Calculated properties

r2SCAN predicts that Bi2InSbTe6 [Cm] has a calculated band gap of 0.48 eV.